Within DFT (r2SCAN), an In atom (with a share of the trapped electrons; neighbours O at 2.09, 2.15, 2.22 and 2.27 Å; nearest metal Zn at 2.61 Å; 2.78 Å from the defect) at interstitial H (charge -1; as a hydroxyl; nearest metals Zn at 2.3 Å, Zn at 2.5 Å, Zn at 2.5 Å, Zn at 2.5 Å and In at 2.8 Å) in non-crystalline In-Zn oxide of metal composition In:Zn = 1:5 (remark: not checked against measurements; a learned potential made the glass; it may ionize in a larger cell; metals trap two of the electrons, and in HSE06 such forms are almost never as stable as charge +1; includes a lasting rearrangement of the glass; without the cell's charged background, about 0.2 eV higher per unit of positive charge; with the core hole its sign may differ) is found to have an initial-state indium 1s core-electron binding energy minus its mean value in the film without defects of -0.15 eV and an initial-state In 1s core-level binding energy shift relative to the same atom in the defect-free structure of -0.10 eV.
An In atom (bonded to 4 O; 3.02 Å from the defect) at an O vacancy holding two H (charge +2; as one H on metal and a hydroxyl; the missing O was bonded to 4 Zn; nearest metals Zn at 1.8 Å, Zn at 2.1 Å, Zn at 2.7 Å, Zn at 2.9 Å and Ga at 3.5 Å) in amorphous In-Ga-Zn oxide (In:Ga:Zn = 1:3:6) was studied in DFT (r2SCAN) (remark: not checked against measurements; a learned potential made the glass; without the cell's charged background, about 0.2 eV higher per unit of positive charge; with the core hole its sign may differ), where its initial-state indium 1s core-electron binding energy minus its mean value in the film without defects equals 0.63 eV and its initial-state In 1s core-level binding energy shift relative to the same atom in the defect-free structure equals 0.31 eV.
Within DFT (r2SCAN), an In atom (with a share of the trapped electrons; neighbours O at 2.13, 2.15 and 2.23 Å; nearest metal In at 2.89 Å; 2.62 Å from the defect) at interstitial H (charge -1; as a hydroxyl; nearest metals In at 2.6 Å, In at 2.7 Å, In at 2.7 Å, In at 2.7 Å and In at 2.7 Å) in amorphous mixed oxide of indium, gallium and zinc in the atomic proportions 4:1:1 (remark: not checked against measurements; a learned potential made the glass; the structure isn't a minimum in HSE06; it may ionize in a larger cell; metals trap two of the electrons, and in HSE06 such forms are almost never as stable as charge +1; without the cell's charged background, about 0.2 eV higher per unit of positive charge; with the core hole its sign may differ) is found to have an initial-state indium 1s core-electron binding energy minus its mean value in the film without defects of 0.66 eV and an initial-state In 1s core-level binding energy shift relative to the same atom in the defect-free structure of 0.05 eV.
An In atom (bonded to 5 O; 3.69 Å from the defect) at interstitial H (charge -1; as H on metal; nearest metals Ga at 1.7 Å, Zn at 2.2 Å, In at 2.2 Å, Zn at 2.8 Å and In at 3.1 Å) in amorphous mixed oxide of indium, gallium and zinc in the atomic proportions 1:1:2 was studied in DFT (r2SCAN) (remark: not checked against measurements; a learned potential made the glass; usually not the lowest form at this charge; without the cell's charged background, about 0.2 eV higher per unit of positive charge; with the core hole its sign may differ), where its initial-state indium 1s core-electron binding energy minus its mean value in the film without defects equals 0.17 eV and its initial-state In 1s core-level binding energy shift relative to the same atom in the defect-free structure equals -0.10 eV.
An In atom (bonded to 5 O; to 6 O without the defect; 2.27 Å from the defect) at an O vacancy (charge +2; the missing O was bonded to 3 In; nearest metals In at 2.3 Å, In at 2.5 Å, In at 3.0 Å, In at 3.6 Å and In at 3.7 Å) in non-crystalline In-Zn oxide of metal composition In:Zn = 5:1 was studied in DFT (r2SCAN) (remark: not checked against measurements; a learned potential made the glass; includes a lasting rearrangement of the glass; without the cell's charged background, about 0.2 eV higher per unit of positive charge; with the core hole its sign may differ), where its initial-state indium 1s core-electron binding energy minus its mean value in the film without defects equals 0.02 eV and its initial-state In 1s core-level binding energy shift relative to the same atom in the defect-free structure equals 0.40 eV.
An In atom (with a share of the trapped electrons; neighbours O at 2.22, 2.26, 2.28 and 2.49 Å; nearest metal Ga at 2.80 Å; 2.67 Å from the defect) at interstitial H (charge -1; as a hydroxyl; nearest metals Ga at 2.5 Å, In at 2.7 Å, In at 2.8 Å, In at 3.0 Å and In at 3.1 Å) in non-crystalline In-Ga oxide of metal composition In:Ga = 2:1 was studied in DFT (r2SCAN) (remark: not checked against measurements; a learned potential made the glass; it may ionize in a larger cell; metals trap two of the electrons, and in HSE06 such forms are almost never as stable as charge +1; includes a lasting rearrangement of the glass; without the cell's charged background, about 0.2 eV higher per unit of positive charge; with the core hole its sign may differ), where its initial-state indium 1s core-electron binding energy minus its mean value in the film without defects equals 0.52 eV and its initial-state In 1s core-level binding energy shift relative to the same atom in the defect-free structure equals 0.14 eV.
An In atom (bonded to 6 O; 2.34 Å from the defect) at interstitial H (charge -1; as a hydroxyl; nearest metals In at 2.3 Å, In at 2.7 Å, In at 2.7 Å, In at 2.8 Å and In at 3.1 Å) in In2O3 with an amorphous structure was studied in DFT (r2SCAN) (remark: not checked against measurements; a learned potential made the glass; it may ionize in a larger cell; metals trap two of the electrons, and in HSE06 such forms are almost never as stable as charge +1; includes a lasting rearrangement of the glass; without the cell's charged background, about 0.2 eV higher per unit of positive charge; with the core hole its sign may differ), where its initial-state indium 1s core-electron binding energy minus its mean value in the film without defects equals 0.26 eV and its initial-state In 1s core-level binding energy shift relative to the same atom in the defect-free structure equals -0.11 eV.
An In atom (with a share of the trapped electrons; neighbours O at 2.13, 2.19 and 2.25 Å; nearest metal Ga at 2.88 Å; 2.83 Å from the defect) at interstitial H (charge -1; as a hydroxyl; nearest metals Ga at 2.4 Å, Ga at 2.4 Å, In at 2.8 Å, Ga at 2.9 Å and Ga at 3.0 Å) in amorphous mixed oxide of indium, gallium and zinc in the atomic proportions 1:2:1 was studied in DFT (r2SCAN) (remark: not checked against measurements; a learned potential made the glass; it may ionize in a larger cell; metals trap two of the electrons, and in HSE06 such forms are almost never as stable as charge +1; includes a lasting rearrangement of the glass; without the cell's charged background, about 0.2 eV higher per unit of positive charge; with the core hole its sign may differ), where its initial-state indium 1s core-electron binding energy minus its mean value in the film without defects equals -0.12 eV and its initial-state In 1s core-level binding energy shift relative to the same atom in the defect-free structure equals -0.14 eV.
Within DFT (r2SCAN), an In atom (neighbours O at 2.04, 2.16, 2.39 and 2.51 Å; H at 1.73 Å; nearest metal In at 3.19 Å; 1.73 Å from the defect) at an O vacancy holding one H (charge -1; as H on metal; the missing O was bonded to 2 In and 1 Ga; nearest metals In at 2.0 Å, Ga at 2.2 Å, In at 2.3 Å, In at 3.4 Å and Ga at 3.6 Å) in amorphous mixed oxide of indium, gallium and zinc in the atomic proportions 3:1:1 (remark: not checked against measurements; a learned potential made the glass; metals trap two of the electrons, and in HSE06 such forms are almost never as stable as charge +1; without the cell's charged background, about 0.2 eV higher per unit of positive charge; with the core hole its sign may differ) is found to have an initial-state indium 1s core-electron binding energy minus its mean value in the film without defects of 0.38 eV and an initial-state In 1s core-level binding energy shift relative to the same atom in the defect-free structure of 0.06 eV.
Within DFT (r2SCAN), an In atom (bonded to 5 O; 3.20 Å from the defect) at interstitial H (charge +1; as a hydroxyl; nearest metals In at 2.6 Å, Ga at 2.6 Å, In at 2.7 Å, In at 3.1 Å and In at 3.2 Å) in amorphous In-Ga-Zn oxide (In:Ga:Zn = 2:1:3) (remark: not checked against measurements; a learned potential made the glass; includes a lasting rearrangement of the glass; without the cell's charged background, about 0.2 eV higher per unit of positive charge; with the core hole its sign may differ) is found to have an initial-state indium 1s core-electron binding energy minus its mean value in the film without defects of 0.14 eV and an initial-state In 1s core-level binding energy shift relative to the same atom in the defect-free structure of 0.03 eV.
An In atom (bonded to 4 O; 2.81 Å from the defect) at interstitial H (charge +1; as a hydroxyl; nearest metals Zn at 2.3 Å, Zn at 2.4 Å, In at 2.6 Å, In at 2.8 Å and In at 2.9 Å) in amorphous In-Zn oxide (In:Zn = 1:3) was studied in DFT (r2SCAN) (remark: not checked against measurements; a learned potential made the glass; without the cell's charged background, about 0.2 eV higher per unit of positive charge; with the core hole its sign may differ), where its initial-state indium 1s core-electron binding energy minus its mean value in the film without defects equals 0.48 eV and its initial-state In 1s core-level binding energy shift relative to the same atom in the defect-free structure equals 0.23 eV.
Within DFT (r2SCAN), an In atom (bonded to 6 O; to 5 O without the defect; 3.76 Å from the defect) at interstitial H (charge -1; as H on metal; nearest metals Ga at 1.6 Å, In at 2.4 Å, In at 3.1 Å, In at 3.3 Å and Ga at 3.6 Å) in non-crystalline In-Ga oxide of metal composition In:Ga = 3:1 (remark: not checked against measurements; a learned potential made the glass; usually not the lowest form at this charge; includes a lasting rearrangement of the glass; without the cell's charged background, about 0.2 eV higher per unit of positive charge; with the core hole its sign may differ) is found to have an initial-state indium 1s core-electron binding energy minus its mean value in the film without defects of 0.32 eV and an initial-state In 1s core-level binding energy shift relative to the same atom in the defect-free structure of 0.35 eV.